{"compound": "Sn2Ru", "space_group": "I4/mcm", "system": "substitutional arsenic on the tin site, 1/16 substitution", "method": "optB88-vdW", "density of states within about 0.4 eV of the Fermi level [states/eV per atom]": 0.612}